When a stack of SiO2 on Si(001) under 1.5% biaxial compression (interface 1) is calculated with HSE06 (remark: one small model of the interface; this method missed its lab check), the ΔEV = EV(Si) − EV(a-SiO2) is 3.54 eV and the E_CBM(a-SiO2) − E_CBM(Si) is 2.98 eV.
When a stack of HfO2/SiO2 on Si(110) (interface 4, the lower (110) face of Si against SiO2) is calculated with r2SCAN (remark: one small model of the interface; the same calculation in HSE06 missed its lab check), the ΔEV = EV(Si) − EV(a-SiO2) is 3.01 eV and the E_CBM(a-SiO2) − E_CBM(Si) is 2.59 eV.